According to DFT (r2SCAN), Pd8In2S in P4/mmm has a shear modulus of 49 GPa and a Young's modulus of 134 GPa.
According to DFT (r2SCAN), a (011)-oriented surface of B2 Co1 W2 in Immm, orthorhombic (ISPIN = 1) has a surface energy of 4.0 J/m2.